First-principles data

Al2AsSb [P3m1] | PBE (remark: without LO-TO splitting) | ω$_{max}$(Γ): 345 cm^-1
monoclinic ordered YSc$_{0.5}$Al$_{0.5}$N$_{2}$ [P2/m] | r²SCAN (remark: without LO-TO splitting) | ω$_{max}$(Γ): 656 cm^-1
tetragonal WTiO$_{4}$ [I$\bar{4}$m2] | PBE (remark: without LO-TO splitting) | ω$_{max}$(Γ): 608 cm^-1
TiN, +1.5% [001]/[110] shear strain | PET-MAD-S 1.6 (machine-learned potential) (remark: without LO-TO splitting) | ω$_{max}$(Γ): 537 cm^-1